Relaxed structures from a DFT study of these cases:
- an O vacancy with added H near the interface of HfO2/SiO2 on Si(001)
- an O vacancy near the interface of HfO2/SiO2 on Si(001)

They can include metastable forms and reference structures, such as a clean host or a free molecule. Learned potentials proposed many of the starting structures, and made any amorphous part.

A periodic cell (H5Hf33O129Si122, charge -1), relaxed in r2SCAN:
289
Lattice="10.8885 0 0 0 10.8885 0 1.0762 -0.3654 37.9438" pbc="T T T"
O 2.878 2.718 0.108
O 8.344 8.099 0.161
Si 9.483 9.261 0.244
Si 4.054 3.847 0.27
Si 1.615 1.725 0.404
Si 2.024 7.042 0.362
Si 4.124 9.378 0.398
Si 7.222 6.965 0.479
Si 7.531 1.79 0.554
Si 9.203 3.571 0.586
Si 0.265 8.144 1.528
Si 2.85 0.043 1.597
Si 5.696 2.776 1.638
Si 8.508 0.012 1.697
Si 3.053 5.457 1.703
Si 5.658 8.191 1.724
Si 0.126 2.762 1.835
Si 8.332 5.379 1.777
Si 4.295 1.371 2.962
Si 9.808 6.787 2.983
Si 1.556 9.525 2.988
Si 7.059 9.565 3.031
Si 6.954 4.098 3.145
Si 1.586 4.152 3.056
Si 4.371 6.797 3.111
Si 9.81 1.289 3.176
Si 5.656 0.021 4.37
Si 2.953 2.732 4.364
Si 8.377 2.7 4.427
Si 0.241 5.485 4.427
Si 2.943 8.181 4.373
Si 8.427 8.159 4.357
Si 5.674 5.464 4.521
Si 0.283 10.835 4.481
Si 1.632 1.368 5.784
Si 7.009 1.356 5.769
Si 4.279 4.077 5.785
Si 9.763 4.085 5.766
Si 1.599 6.837 5.77
Si 7.083 6.832 5.802
Si 4.313 9.537 5.754
Si 9.759 9.493 5.78
Si 8.387 -0.011 7.105
Si 0.242 2.726 7.134
Si 5.663 2.724 7.121
Si 2.939 5.46 7.127
Si 0.238 8.159 7.143
Si 5.686 8.19 7.139
Si 2.979 0.012 7.153
Si 8.426 5.444 7.158
Si 9.744 1.348 8.472
Si 4.343 1.378 8.514
Si 1.6 4.105 8.5
Si 7.025 4.072 8.485
Si 4.31 6.806 8.489
Si 9.788 6.809 8.521
Si 1.593 9.524 8.494
Si 7.056 9.547 8.509
Si 11.085 -0.027 9.836
Si 8.366 2.688 9.843
Si 5.676 5.441 9.843
Si 5.712 0.03 9.871
Si 2.987 2.762 9.852
Si 11.149 5.461 9.882
Si 2.959 8.173 9.861
Si 8.42 8.178 9.864
Si 1.604 1.344 11.102
Si 9.727 4.079 11.146
Si 7.031 6.815 11.183
Si 4.356 9.54 11.188
Si 7.047 1.352 11.306
Si 4.348 4.109 11.268
Si 1.604 6.836 11.27
Si 9.75 9.524 11.284
Si 11.094 2.671 12.404
Si 2.956 0.015 12.47
Si 8.386 5.447 12.518
Si 3.035 5.534 12.624
Si 5.701 8.174 12.566
Si 8.347 -0.071 12.705
Si 5.705 2.749 12.672
Si 11.147 8.207 12.666
Si 1.553 4.067 13.692
Si 4.304 1.311 13.915
Si 9.81 1.339 13.879
Si 9.685 6.81 13.938
Si 1.77 9.516 13.935
Si 7.079 4.163 14.018
Si 4.343 6.964 14.041
Si 6.975 9.43 14.136
Si 2.636 2.516 15.03
Si 0.553 0.21 15.135
Si 10.943 5.199 15.057
Si 8.769 2.971 15.163
Si 6.112 5.968 15.246
Si 5.112 10.417 15.232
Si 7.968 7.603 15.408
O 1.573 1.413 15.607
Si 3.45 8.647 15.597
O 9.889 4.071 15.691
H 0.834 5.837 16.141
O 3.091 3.353 16.358
O 8.21 2.196 16.497
H 5.545 0.05 16.565
O 10.99 10.416 16.567
O 5.457 5.607 16.725
H 4.362 8.097 16.685
O 2.154 8.685 16.72
O 8.528 7.809 16.987
Si 1.018 9.468 17.534
Si 2.653 3.446 17.905
O 6.542 3.586 17.91
Si 7.907 2.723 17.989
O 10.04 5.92 18.037
O 1.129 4.042 18.077
Si 5.428 4.744 18.068
Si 9.57 7.465 18.191
O 10.865 8.422 18.213
O 9.281 3.453 18.507
O 3.909 4.315 18.506
O 2.719 1.978 18.58
Si 10.543 4.499 18.644
O 1.742 10.363 18.696
O 7.471 1.514 18.956
O 5.996 5.612 19.319
Si 2.021 0.851 19.493
O 8.842 7.665 19.674
O 0.571 1.469 19.929
O 6.704 10.076 19.984
Si 7.557 0.562 20.237
O 10.745 4.726 20.232
O 9.157 0.294 20.429
O 2.899 0.602 20.836
Si 6.387 5.187 20.822
Si 10.397 1.091 21.055
O 7.827 4.529 21.113
Si 9.147 7.977 21.236
Hf 6.002 8.791 21.278
O 5.271 4.153 21.432
O 7.089 1.215 21.637
O 6.366 6.65 21.553
O 10.325 8.945 21.566
O 3.241 5.759 21.66
Hf 9.72 4.483 21.823
O 4.153 8.229 21.908
O 10.008 2.434 21.952
O 9.31 6.585 22.12
O 1.545 7.709 22.12
O 7.825 8.568 22.093
O 2.827 3.151 22.156
Si 3.875 4.364 22.184
O 11.055 0.292 22.311
Si 3.002 7.185 22.364
O 5.401 10.261 22.552
Hf 3.114 1.036 22.743
Hf 0.674 9.236 23.088
O 11.283 4.833 23.154
O 2.571 9.961 23.266
Hf 7.557 6.627 23.357
Hf 6.565 0.844 23.51
O 4.878 1.937 23.556
O 1.579 1.818 23.731
O 3.826 4.59 23.846
O 6.451 4.989 23.83
Hf 10.422 1.54 23.955
O 8.393 1.966 24.023
O 8.844 4.862 23.978
O 3.32 7.197 24.041
O 5.858 7.598 24.08
Hf 4.428 9.186 24.102
Hf 1.829 3.829 24.169
O 11.453 7.831 24.636
Hf 10.412 6.04 24.731
O 10.62 10.593 24.717
O 8.714 7.457 24.803
O 6.205 10.142 24.875
Hf 7.489 3.596 25.015
Hf 5.019 5.908 24.991
O 3.699 0.326 25.055
O 10.985 3.069 25.255
O 6.552 1.663 25.532
O 1.359 5.48 25.472
Hf 4.517 2.185 25.692
O 2.699 3.011 25.898
O 5.567 3.998 25.944
Hf 2.139 7.318 25.996
O 3.696 8.768 26.013
O 6.688 6.258 26.33
O 3.739 6.021 26.508
O 8.586 9.77 26.519
O 9.779 5.997 26.614
Hf 6.802 -0.245 26.737
O 1.439 0.771 26.839
Hf 8.28 7.582 26.788
Hf 10.508 10.416 26.773
O 7.979 3.748 26.909
O 1.261 9.115 26.858
Hf 3.007 10.469 26.889
O 9.909 1.448 27.022
Hf 0.927 2.712 27.15
O 4.669 0.895 27.345
O 6.473 8.818 27.547
Hf 6.494 4.908 27.897
O 9.952 7.945 28.024
O 1.929 6.906 28.064
O 7.247 1.128 28.178
O 10.374 3.905 28.198
O 2.223 3.795 28.314
Hf 8.862 2.485 28.369
O 4.886 3.677 28.479
Hf 3.363 5.475 28.491
O 8.009 6.162 28.555
Hf 9.943 5.848 28.746
O 5.208 6.394 28.844
O 2.759 9.714 28.856
O 10.609 10.334 28.862
Hf 11.707 8.508 28.966
Hf 5.58 1.874 29.196
O 0.916 1.864 29.341
O 7.288 3.459 29.4
Hf 5.749 8.333 29.381
O 5.391 10.486 29.655
O 3.711 1.502 29.891
O 11.058 6.931 30.106
Hf 2.347 2.971 30.192
O 9.267 1.871 30.264
O 2.885 5.115 30.377
O 7.367 8.21 30.357
Hf 3.584 10.359 30.512
Hf 10.889 0.486 30.574
O 9.53 4.655 30.736
O 4.389 8.47 30.882
O 0.914 9.357 30.875
O 5.842 2.489 31.231
Hf 7.918 3.236 31.388
O 1.931 0.851 31.599
O 1.047 3.679 31.651
Si 7.702 8.401 31.926
Si 10.569 4.495 31.954
O 3.499 3.379 32.059
O 7.062 4.921 32.065
Hf 11.157 7.862 32.129
O 9.164 7.838 32.183
O 9.873 0.085 32.267
O 2.386 7.206 32.252
O 7.455 9.947 32.307
Si 4.823 2.591 32.505
Hf 2.505 5.178 32.457
O 7.802 1.7 32.62
O 11.227 5.808 32.614
O 6.494 7.584 32.743
O 3.196 9.831 32.692
Si 8.402 0.24 32.916
O 4.246 1.109 32.874
O 4.718 5.939 32.936
Si 2.733 0.469 32.987
Hf 4.046 7.948 32.95
O 9.752 3.584 33.058
Si 6.368 5.932 33.084
O 5.437 3.305 33.836
O 11.187 8.715 33.916
O 1.914 0.771 34.309
O 2.433 5.196 34.416
O 8.259 0.06 34.538
O 7.182 5.831 34.495
Si 9.977 3.433 34.721
O 3.407 7.615 34.805
O 11.503 2.877 35.055
O 8.779 2.506 35.244
O 9.251 7.462 35.222
O 3.482 2.534 35.31
O 9.633 4.91 35.266
Si 1.952 1.95 35.436
Si 5.11 2.79 35.368
Si 2.436 6.45 35.437
Si 10.748 8.135 35.351
O 6.193 1.559 35.509
Si 8.48 6.056 35.463
Si 7.807 1.235 35.555
O 11.814 6.974 35.712
O 5.444 3.801 36.601
O 10.81 9.221 36.585
O 1.868 1.261 36.898
O 2.867 5.886 36.897
O 8.159 0.775 37.05
O 7.864 5.99 36.961
H 5.846 9.583 37.127
H 10.757 3.624 37.195
O 4.122 7.875 37.858

A periodic cell (H5Hf33O129Si122, charge -1), relaxed in r2SCAN:
289
Lattice="10.8885 0 0 0 10.8885 0 1.0762 -0.3654 37.9438" pbc="T T T"
O 2.847 2.743 0.112
O 8.309 8.125 0.161
Si 9.457 9.277 0.245
Si 4.03 3.864 0.272
Si 1.589 1.744 0.408
Si 1.998 7.058 0.367
Si 4.092 9.399 0.404
Si 7.195 6.983 0.479
Si 7.506 1.807 0.559
Si 9.175 3.59 0.59
Si 0.234 8.159 1.531
Si 2.821 0.064 1.604
Si 5.668 2.793 1.641
Si 8.481 0.03 1.703
Si 3.026 5.475 1.709
Si 5.626 8.208 1.726
Si 0.097 2.78 1.839
Si 8.303 5.399 1.781
Si 4.261 1.396 2.967
Si 9.773 6.81 2.989
Si 1.52 9.547 2.99
Si 7.023 9.587 3.036
Si 6.92 4.121 3.147
Si 1.552 4.174 3.061
Si 4.337 6.82 3.119
Si 9.778 1.311 3.183
Si 5.619 0.047 4.374
Si 8.342 2.724 4.432
Si 2.918 2.756 4.372
Si 0.205 5.508 4.433
Si 2.904 8.206 4.379
Si 8.391 8.182 4.363
Si 0.249 -0.033 4.488
Si 5.64 5.486 4.527
Si 1.595 1.393 5.791
Si 6.97 1.384 5.775
Si 4.242 4.103 5.794
Si 9.722 4.111 5.773
Si 1.555 6.866 5.778
Si 7.046 6.857 5.809
Si 9.721 9.518 5.787
Si 4.271 9.569 5.758
Si 8.35 0.016 7.109
Si 11.088 2.75 7.137
Si 5.625 2.752 7.134
Si 2.901 5.495 7.129
Si 5.648 8.224 7.136
Si 2.937 0.038 7.167
Si 8.384 5.469 7.17
Si 11.078 8.183 7.16
Si 4.307 1.402 8.527
Si 9.698 1.376 8.479
Si 1.558 4.137 8.492
Si 6.982 4.104 8.502
Si 4.273 6.849 8.485
Si 9.736 6.834 8.545
Si 1.541 9.552 8.509
Si 7.018 9.576 8.513
Si 2.946 2.805 9.843
Si 5.628 5.49 9.845
Si 11.032 0.003 9.851
Si 5.687 0.056 9.884
Si 8.319 2.708 9.858
Si 11.105 5.476 9.888
Si 2.925 8.209 9.868
Si 8.355 8.204 9.893
Si 1.568 1.383 11.087
Si 9.681 4.097 11.157
Si 6.96 6.849 11.228
Si 4.318 9.581 11.198
Si 6.988 1.398 11.337
Si 4.314 4.149 11.255
Si 1.57 6.855 11.261
Si 9.672 9.566 11.309
Si 11.059 2.685 12.411
Si 3.018 0.166 12.452
Si 8.338 5.462 12.528
Si 2.971 5.53 12.624
Si 5.627 8.221 12.63
Si 11.087 8.211 12.633
Si 5.601 2.771 12.681
Si 8.268 -0.033 12.764
Si 1.544 4.034 13.718
Si 1.706 9.645 13.758
Si 9.786 1.351 13.901
Si 9.685 6.789 13.934
Si 4.412 1.246 14.009
Si 7.022 4.163 14.009
Si 4.283 6.917 14.084
Si 6.96 9.403 14.229
Si 2.707 2.482 14.997
Si 0.57 0.237 15.135
Si 10.939 5.182 15.054
Si 8.733 2.988 15.164
Si 6.11 5.974 15.284
Si 3.225 8.731 15.294
Si 8.004 7.575 15.417
O 1.595 1.42 15.606
O 9.847 4.093 15.694
Si 5.277 9.836 15.847
H 0.815 5.842 16.137
O 3.127 3.339 16.339
O 8.2 2.19 16.497
O 11.117 10.316 16.532
H 5.275 0.146 16.723
O 2.301 8.568 16.693
O 5.445 5.631 16.764
H 5.716 8.748 16.835
O 8.613 7.79 16.979
Si 1.139 9.378 17.502
Si 2.68 3.4 17.881
O 6.568 3.595 17.92
Si 7.918 2.709 17.995
O 10.071 5.871 18.04
O 1.151 3.987 18.065
Si 5.433 4.73 18.086
Si 9.646 7.427 18.177
O 10.988 8.332 18.177
O 2.748 1.926 18.549
O 9.308 3.409 18.514
O 3.922 4.271 18.514
Si 10.575 4.45 18.642
O 1.868 10.281 18.653
O 7.478 1.498 18.956
O 5.992 5.599 19.338
Si 2.077 0.785 19.462
O 8.923 7.659 19.656
O 0.602 1.357 19.881
O 6.722 10.056 19.981
Si 7.575 0.541 20.234
O 10.785 4.684 20.228
O 9.174 0.263 20.422
O 2.939 0.567 20.82
Si 6.412 5.163 20.831
Si 10.433 1.045 21.032
O 7.856 4.507 21.104
Si 9.191 7.955 21.227
Hf 6.031 8.769 21.277
O 5.304 4.124 21.444
O 7.114 1.197 21.634
O 6.398 6.627 21.558
O 10.364 8.925 21.569
O 3.276 5.736 21.659
Hf 9.751 4.454 21.814
O 10.053 2.402 21.917
O 4.181 8.207 21.898
O 2.855 3.127 22.147
O 9.343 6.56 22.107
O 1.577 7.684 22.122
O 7.863 8.544 22.074
Si 3.903 4.339 22.185
O 11.094 0.267 22.3
Si 3.035 7.163 22.362
O 5.435 10.238 22.551
Hf 3.142 1.014 22.729
O 11.308 4.806 23.15
Hf 0.709 9.214 23.09
O 2.605 9.941 23.26
Hf 7.591 6.61 23.352
Hf 6.594 0.827 23.507
O 4.902 1.914 23.548
O 1.61 1.797 23.725
O 3.853 4.564 23.847
O 6.48 4.974 23.829
Hf 10.452 1.52 23.935
O 8.425 1.955 24.008
O 8.872 4.846 23.973
O 3.353 7.177 24.038
O 5.89 7.583 24.074
Hf 4.459 9.168 24.103
Hf 1.855 3.808 24.168
O 11.482 7.812 24.636
Hf 10.44 6.021 24.728
O 10.646 10.579 24.71
O 8.745 7.444 24.797
O 6.23 10.129 24.876
Hf 7.517 3.58 25.013
Hf 5.046 5.892 24.988
O 3.723 0.309 25.054
O 11.01 3.045 25.248
O 6.581 1.651 25.523
O 1.385 5.46 25.468
Hf 4.542 2.171 25.684
O 2.723 2.993 25.897
O 5.593 3.983 25.941
Hf 2.165 7.301 25.998
O 3.72 8.753 26.011
O 6.71 6.25 26.327
O 3.765 6.005 26.507
O 8.61 9.757 26.515
O 9.803 5.983 26.609
Hf 6.828 -0.255 26.737
O 1.461 0.757 26.839
Hf 8.305 7.57 26.783
Hf 10.532 10.406 26.77
O 8.002 3.738 26.907
O 1.285 9.102 26.855
Hf 3.03 10.456 26.886
O 9.93 1.435 27.027
Hf 0.946 2.698 27.149
O 4.691 0.888 27.341
O 6.494 8.812 27.548
Hf 6.515 4.899 27.894
O 9.975 7.933 28.018
O 1.951 6.892 28.062
O 7.265 1.121 28.178
O 10.395 3.895 28.196
O 2.242 3.781 28.313
Hf 8.882 2.476 28.37
O 4.904 3.674 28.477
Hf 3.386 5.459 28.492
O 8.032 6.154 28.55
Hf 9.964 5.838 28.744
O 5.228 6.386 28.844
O 2.78 9.704 28.855
O 10.628 10.321 28.859
Hf 0.84 8.498 28.965
Hf 5.595 1.867 29.195
O 0.928 1.853 29.34
O 7.304 3.451 29.398
Hf 5.761 8.327 29.379
O 5.406 10.484 29.657
O 3.724 1.499 29.888
O 11.076 6.924 30.104
Hf 2.355 2.963 30.194
O 9.281 1.864 30.266
O 2.895 5.107 30.376
O 7.379 8.206 30.355
Hf 3.598 10.356 30.513
Hf 10.9 0.476 30.573
O 9.541 4.651 30.731
O 4.403 8.467 30.883
O 0.927 9.351 30.874
O 5.851 2.487 31.231
Hf 7.929 3.233 31.387
O 1.942 0.848 31.596
O 1.054 3.674 31.652
Si 7.712 8.393 31.925
Si 10.577 4.493 31.952
O 3.504 3.374 32.059
O 7.068 4.916 32.062
Hf 11.166 7.858 32.13
O 9.173 7.828 32.179
O 9.882 0.079 32.267
O 2.394 7.203 32.25
O 7.465 9.939 32.31
Si 4.831 2.588 32.505
Hf 2.514 5.175 32.458
O 7.81 1.694 32.615
O 11.236 5.805 32.613
O 6.501 7.578 32.74
O 3.203 9.829 32.692
Si 8.411 0.235 32.918
O 4.254 1.106 32.874
O 4.722 5.935 32.933
Si 2.74 0.467 32.987
Hf 4.053 7.945 32.951
O 9.752 3.588 33.055
Si 6.372 5.926 33.081
O 5.438 3.306 33.836
O 11.185 8.717 33.914
O 1.916 0.772 34.305
O 2.436 5.199 34.417
O 8.26 0.063 34.541
O 7.181 5.827 34.493
Si 9.973 3.436 34.72
O 3.41 7.615 34.804
O 11.5 2.88 35.051
O 8.774 2.51 35.239
O 9.248 7.464 35.219
O 3.478 2.534 35.307
O 9.63 4.913 35.267
Si 10.743 8.14 35.35
Si 1.947 1.952 35.434
Si 5.105 2.793 35.369
Si 2.434 6.454 35.437
O 6.189 1.563 35.508
Si 8.476 6.059 35.464
Si 7.803 1.239 35.554
O 11.813 6.98 35.708
O 5.431 3.806 36.602
O 10.798 9.225 36.585
O 1.853 1.269 36.897
O 2.857 5.895 36.901
O 7.853 6 36.96
O 8.151 0.787 37.052
H 5.813 9.605 37.133
H 10.729 3.638 37.198
O 4.086 7.899 37.863

A periodic cell (H5Hf33O129Si122, charge +1), relaxed in r2SCAN:
289
Lattice="10.8885 0 0 0 10.8885 0 1.0762 -0.3654 37.9438" pbc="T T T"
O 2.853 2.745 0.131
O 8.315 8.128 0.186
Si 9.462 9.28 0.25
Si 4.036 3.867 0.272
Si 1.592 1.747 0.403
Si 2.004 7.059 0.364
Si 4.1 9.401 0.4
Si 7.201 6.982 0.481
Si 7.514 1.811 0.554
Si 9.182 3.593 0.588
Si 0.241 8.159 1.531
Si 2.825 0.066 1.599
Si 5.676 2.793 1.64
Si 8.486 0.034 1.702
Si 3.033 5.477 1.709
Si 5.631 8.21 1.724
Si 0.101 2.781 1.838
Si 8.309 5.398 1.783
Si 4.269 1.393 2.962
Si 9.781 6.809 2.986
Si 1.528 9.547 2.986
Si 7.03 9.588 3.031
Si 6.926 4.119 3.147
Si 1.56 4.174 3.057
Si 4.343 6.822 3.116
Si 9.783 1.313 3.181
Si 5.626 0.042 4.371
Si 8.348 2.723 4.429
Si 2.926 2.754 4.363
Si 0.212 5.506 4.429
Si 2.91 8.207 4.374
Si 8.398 8.181 4.357
Si 0.256 -0.033 4.482
Si 5.646 5.486 4.523
Si 1.603 1.391 5.782
Si 6.977 1.38 5.769
Si 4.248 4.101 5.786
Si 9.73 4.109 5.767
Si 1.563 6.864 5.771
Si 7.054 6.855 5.803
Si 9.729 9.516 5.779
Si 4.28 9.562 5.755
Si 8.356 0.012 7.1
Si 0.21 2.747 7.128
Si 5.633 2.75 7.123
Si 2.906 5.49 7.12
Si 5.653 8.212 7.136
Si 11.086 8.181 7.149
Si 2.946 0.037 7.156
Si 8.392 5.466 7.161
Si 4.311 1.406 8.514
Si 9.708 1.374 8.466
Si 1.562 4.139 8.486
Si 6.991 4.098 8.492
Si 4.278 6.828 8.488
Si 9.744 6.831 8.533
Si 1.556 9.548 8.493
Si 7.022 9.572 8.501
Si 11.044 -0.003 9.83
Si 8.338 2.714 9.845
Si 2.954 2.809 9.834
Si 5.69 0.06 9.866
Si 5.635 5.463 9.852
Si 11.109 5.476 9.884
Si 2.926 8.195 9.855
Si 8.36 8.197 9.872
Si 1.558 1.403 11.065
Si 9.69 4.098 11.162
Si 6.972 6.835 11.21
Si 4.333 9.565 11.168
Si 7.019 1.384 11.309
Si 4.309 4.134 11.28
Si 1.578 6.847 11.258
Si 9.691 9.552 11.271
Si 2.953 0.1 12.392
Si 11.068 2.694 12.418
Si 8.346 5.47 12.531
Si 2.983 5.545 12.643
Si 5.647 8.214 12.598
Si 11.071 8.193 12.614
Si 8.307 -0.042 12.713
Si 5.673 2.775 12.681
Si 1.519 4.08 13.728
Si 1.651 9.636 13.754
Si 4.269 1.33 13.92
Si 9.784 1.351 13.888
Si 9.655 6.818 13.948
Si 7.027 4.197 14.045
Si 4.293 6.962 14.086
Si 6.954 9.454 14.161
Si 0.546 0.245 15.148
Si 2.623 2.539 15.057
Si 10.908 5.213 15.083
Si 8.746 2.988 15.152
Si 5.07 10.421 15.249
Si 6.103 6.04 15.301
Si 3.238 8.801 15.25
Si 7.991 7.659 15.434
O 1.558 1.439 15.642
O 9.846 4.082 15.713
H 0.803 5.861 16.16
O 3.139 3.328 16.404
O 8.175 2.159 16.491
O 11.117 10.321 16.539
H 5.37 -0.013 16.643
O 2.401 8.692 16.698
H 6.052 2.991 16.78
O 5.433 5.696 16.803
O 8.617 7.881 16.974
Si 1.181 9.422 17.517
O 6.332 3.414 17.611
Si 2.604 3.426 17.933
Si 7.944 2.646 17.997
O 1.073 3.998 18.034
O 10.03 5.915 18.004
Si 5.322 4.766 18.085
O 11.049 8.322 18.134
Si 9.661 7.488 18.171
O 9.196 3.507 18.485
O 3.828 4.371 18.539
O 2.731 1.981 18.624
Si 10.522 4.516 18.65
O 1.871 10.336 18.668
O 7.366 1.587 19.017
O 6.225 5.267 19.286
Si 2.065 0.813 19.535
O 8.938 7.726 19.627
O 0.582 1.376 19.911
O 6.686 10.092 20.002
O 10.741 4.703 20.217
Si 7.532 0.567 20.293
O 9.143 0.347 20.381
O 2.932 0.581 20.869
Si 6.455 5.091 20.893
Si 10.407 1.073 21.071
O 7.873 4.434 21.22
Si 9.197 7.985 21.215
Hf 6.005 8.796 21.333
O 5.273 4.118 21.444
O 6.41 6.619 21.452
O 10.372 8.953 21.543
O 7.092 1.224 21.679
O 3.265 5.745 21.654
O 4.151 8.211 21.794
O 10.06 2.432 21.946
Hf 9.783 4.473 21.885
O 9.337 6.575 22.058
O 1.558 7.69 22.126
O 7.867 8.555 22.064
O 2.85 3.133 22.179
Si 3.884 4.356 22.21
O 11.034 0.272 22.33
Si 3.026 7.184 22.346
O 5.397 10.273 22.584
Hf 3.158 1.027 22.8
Hf 0.698 9.219 23.106
O 11.341 4.843 23.168
Hf 7.611 6.646 23.337
O 2.593 9.941 23.273
Hf 6.586 0.842 23.572
O 4.912 1.954 23.595
O 1.599 1.797 23.745
O 6.492 5.018 23.8
O 3.845 4.603 23.858
Hf 10.446 1.521 23.991
O 8.419 1.966 24.023
O 8.893 4.866 23.963
O 3.368 7.222 24.019
O 5.892 7.627 23.989
Hf 4.439 9.204 24.146
Hf 1.86 3.814 24.206
O 11.485 7.817 24.647
O 10.649 10.574 24.731
Hf 10.449 6.031 24.769
O 8.748 7.45 24.792
O 6.223 10.14 24.908
O 3.721 0.328 25.048
Hf 7.516 3.606 25.008
Hf 5.059 5.93 24.974
O 11.011 3.072 25.265
O 1.397 5.473 25.498
O 6.59 1.667 25.559
Hf 4.556 2.197 25.741
O 2.73 3.001 25.916
O 5.6 4.013 25.902
Hf 2.174 7.313 26.017
O 3.731 8.769 26.035
O 6.71 6.273 26.305
O 3.781 6.026 26.497
O 8.604 9.768 26.526
O 9.8 5.995 26.629
Hf 6.817 -0.255 26.782
O 1.457 0.769 26.841
Hf 8.305 7.589 26.798
Hf 10.524 10.411 26.798
O 8.005 3.757 26.896
O 1.288 9.111 26.866
Hf 3.018 10.469 26.912
O 9.925 1.447 27.024
Hf 0.943 2.708 27.183
O 4.699 0.87 27.35
O 6.506 8.799 27.563
Hf 6.517 4.913 27.883
O 9.976 7.949 28.027
O 1.969 6.909 28.072
O 7.273 1.127 28.198
O 10.391 3.911 28.206
O 2.247 3.789 28.324
Hf 8.88 2.489 28.379
O 4.918 3.649 28.417
Hf 3.387 5.467 28.493
O 8.021 6.178 28.543
Hf 9.953 5.849 28.77
O 5.234 6.375 28.843
O 2.771 9.727 28.868
O 10.628 10.334 28.872
Hf 0.841 8.509 28.983
Hf 5.605 1.879 29.21
O 0.931 1.865 29.336
O 7.306 3.474 29.397
Hf 5.77 8.316 29.397
O 5.417 10.479 29.653
O 3.735 1.508 29.892
O 11.082 6.93 30.111
Hf 2.359 2.967 30.209
O 9.286 1.885 30.269
O 2.925 5.105 30.378
O 7.385 8.198 30.373
Hf 3.616 10.363 30.522
Hf 10.904 0.489 30.589
O 9.538 4.676 30.735
O 4.404 8.468 30.885
O 0.918 9.362 30.885
O 5.85 2.513 31.232
Hf 7.93 3.251 31.397
O 1.945 0.865 31.598
O 1.053 3.695 31.646
Si 7.713 8.402 31.943
Si 10.576 4.512 31.957
O 3.498 3.377 32.075
O 7.07 4.931 32.071
Hf 11.167 7.871 32.148
O 9.175 7.839 32.2
O 9.88 0.095 32.273
O 2.397 7.214 32.255
O 7.464 9.951 32.309
Si 4.832 2.599 32.512
Hf 2.518 5.188 32.464
O 7.805 1.707 32.616
O 11.237 5.819 32.624
O 3.206 9.839 32.689
O 6.499 7.591 32.757
Si 8.406 0.248 32.919
O 4.263 1.111 32.871
O 4.721 5.944 32.942
Si 2.746 0.478 32.988
Hf 4.055 7.955 32.963
O 9.751 3.598 33.054
Si 6.372 5.937 33.092
O 5.442 3.316 33.842
O 11.193 8.728 33.93
O 1.923 0.782 34.307
O 2.433 5.204 34.422
O 8.258 0.072 34.542
O 7.181 5.834 34.504
Si 9.975 3.444 34.719
O 3.409 7.621 34.814
O 11.501 2.887 35.055
O 8.778 2.518 35.245
O 9.251 7.472 35.235
O 3.482 2.543 35.319
O 9.635 4.92 35.271
Si 1.95 1.963 35.433
Si 5.109 2.801 35.372
Si 2.434 6.458 35.442
Si 10.747 8.145 35.36
O 6.192 1.572 35.519
Si 8.481 6.064 35.467
Si 7.805 1.248 35.554
O 11.815 6.987 35.727
O 5.434 3.813 36.611
O 10.8 9.232 36.597
O 1.855 1.279 36.899
O 2.862 5.894 36.906
O 7.861 5.999 36.968
O 8.155 0.791 37.054
H 5.824 9.608 37.133
H 10.745 3.652 37.203
O 4.092 7.9 37.871
